Computed values

Within r2SCAN, Pd7Ta in I4/mmm is found to have a mass per unit volume of 12.73 g cm⁻³, a signed distance to the hull of all other phases (positive above) of 20 meV per atom, an E_coh per atom of 4.91 eV per atom and a total density of states (TDOS) at EF of 0.33 per eV per atom. CuP2 in P21/c (spin-unpolarized) was studied in r2SCAN, where its mass per unit volume equals 4.35 g cm⁻³ and its E_coh per atom equals 3.73 eV per atom. In experiments on CuP2 (P21/c), the density is 4.2 g/cm³. Within r2SCAN, Ga3Zr2 in Fdd2 is found to have a mass per unit volume of 7.25 g cm⁻³, a signed distance to the hull of all other phases (positive above) of -3 meV per atom, an E_coh per atom of 4.66 eV per atom and a total density of states (TDOS) at EF of 0.46 per eV per atom. Al2Se3 in R-3m was studied in r²SCAN+D4, where its mass per unit volume equals 4.47 g cm⁻³ and its signed distance to the hull of all other phases (positive above) equals 83 meV per atom. Experimentally, Al2Se3 (defect wurtzite, P63mc) has a density of 3.91 g/cm³. TaCd15O8Te8 in P1 was studied in r2SCAN, where its mass per unit volume equals 6.44 g cm⁻³, its signed distance to the hull of all other phases (positive above) equals 262 meV per atom, its E_coh per atom equals 2.83 eV per atom and its total density of states (TDOS) at EF equals 0.10 per eV per atom. AlTa4C3 in P63/mmc was studied in r2SCAN, where its mass per unit volume equals 12.78 g cm⁻³, its signed distance to the hull of all other phases (positive above) equals 4 meV per atom, its E_coh per atom equals 7.94 eV per atom and its total density of states (TDOS) at EF equals 0.35 per eV per atom. In the lab, it shows a density of 13.2 g/cm³ (β, 413 MAX phase). Within r2SCAN, Na2In2SiS6 in Cc is found to have a mass per unit volume of 2.96 g cm⁻³, a signed distance to the hull of all other phases (positive above) of -17 meV per atom and an E_coh per atom of 3.70 eV per atom. In the lab, it shows a density of 3.065 g/cm³ (monoclinic, single crystal, X-ray density). Within r2SCAN, GaCr2C MAX phase (spin-unpolarized) is found to have a mass per unit volume of 7.08 g cm⁻³, an E_coh per atom of 4.36 eV per atom and a total density of states (TDOS) at EF of 0.698 per eV per atom. In the lab, GaCr2C (P63/mmc) shows a density of 6.81 g/cm³ (theoretical density from lattice parameters). Within r2SCAN, Ag3Cu7 in P4/mmm is found to have a mass per unit volume of 9.65 g cm⁻³, a signed distance to the hull of all other phases (positive above) of 50 meV per atom, an E_coh per atom of 3.54 eV per atom and a total density of states (TDOS) at EF of 0.30 per eV per atom. Sn3Be8RhSi4As16 in I-4 was studied in r2SCAN, where its mass per unit volume equals 4.74 g cm⁻³, its signed distance to the hull of all other phases (positive above) equals 82 meV per atom, its E_coh per atom equals 3.66 eV per atom and its total density of states (TDOS) at EF equals 0.12 per eV per atom. Sc5Se7 in C2/m was studied in r2SCAN, where its mass per unit volume equals 4.84 g cm⁻³, its signed distance to the hull of all other phases (positive above) equals 67 meV per atom, its E_coh per atom equals 5.05 eV per atom and its total density of states (TDOS) at EF equals 0.23 per eV per atom. Within r2SCAN, Al2BeO4 in Pnma is found to have a mass per unit volume of 3.71 g cm⁻³, a signed distance to the hull of all other phases (positive above) of -17 meV per atom and an E_coh per atom of 6.42 eV per atom. Experimentally, it has a density of 3.69 g/cm³ (olivine, single crystal). zircon-type CrYO4 was studied in r2SCAN, where its mass per unit volume equals 4.31 g cm⁻³, its signed distance to the hull of all other phases (positive above) equals -14 meV per atom and its E_coh per atom equals 6.00 eV per atom. Ra2NdTaO6 in Fm-3m was studied in r2SCAN, where its mass per unit volume equals 8.81 g cm⁻³ and its signed distance to the hull of all other phases (positive above) equals -59 meV per atom. Within r2SCAN, Ca4HfZr4Ge7O28 in P1 (no spin) is found to have a mass per unit volume of 4.59 g cm⁻³ and an E_coh per atom of 6.07 eV per atom. SnMgAg2S4 in I-4 was studied in r²SCAN+rVV10, where its mass per unit volume equals 4.29 g cm⁻³, its signed distance to the hull of all other phases (positive above) equals 28 meV per atom and its E_coh per atom equals 3.64 eV per atom.